First-principles data

We ran r2SCAN meta-GGA on the (1-10) α-PbBiVO5 surface and found that its specific surface energy is 0.28 J/m^2.
We ran r2SCAN+rVV10 on LiSc3Pt4 [Im-3m] and found that its shear modulus G is 31 GPa and its Young's modulus of elasticity is 87 GPa.
We ran the study of adsorption in BEEF-vdW (on RPBE's structures) on the (10-10) Ti3GeN2 surface [P6_3/mmc] and found that its Bayesian error estimate σ for the adsorption energy of hydrogen (BEEF-vdW) is 0.11 eV.
When ScInTe3 [Cmc21] is calculated with G0W0 with spin-orbit coupling, the theoretical band gap is 1.08 eV.
When the (123) surface of MgBeSn2P4 [I-4] is calculated with r2SCAN meta-GGA (remark: may be polar), the specific surface energy is 0.98 J/m^2.
When Pd7Au5 [C2/m] is calculated with OFR2, the mass per unit volume is 15.25 g/cm^3 and the total density of states (TDOS) at EF is 1.12 per eV per atom.
We ran r2SCAN meta-GGA on the (201) surface of Hf5MoSi4 [P4/m] (remark: on (201), O next to Hf, H to Si) and found that its r2SCAN final-state (FS) energy of H2O split into neighbouring adsorbates is -2.34 eV.
We ran r2SCAN meta-GGA on the (101) MgPt2Ga2 surface [Pmmn] and found that its electron work function is 4.42 eV.
We ran r2SCAN meta-GGA on the (112) HfAl2Ge surface [I4/mmm] and found that its ΔE_F* (r2SCAN) is -1.708 eV.
We ran r2SCAN meta-GGA on the (110) surface of CsCl-type RhIn [Pm-3m] and found that its electron work function is 4.68 eV.
We ran HSE06 hybrid DFT on Y3ScO6 [R-3] and found that its magnetic moment per atom is 0.00 Bohr magnetons per atom.
We ran r2SCAN+rVV10 on the (14-50) face of N3S3F3 (trithiazyl trifluoride) [R-3] and found that its specific surface energy is 0.15 J/m^2.